cadmium oxide [P3m1] by r2SCAN meta-GGA => ρ_calc 6.538 g/cc, mean nearest-neighbour (NN) spacing 2.194 Å, lattice constant a 3.603 Å, unit-cell parameter c 14.50 Å, average distance from the Cd site to its 4 nearest neighbors 2.196 Å; vs expt.: CdO (cubic, Fm-3m): density = 8150 kg/m³ (298 K)